r2SCAN+rVV10 run on rubidium manganese telluride Rb2MnTe2 (space group Ibam) finished: heat of formation = -1.08 eV/atom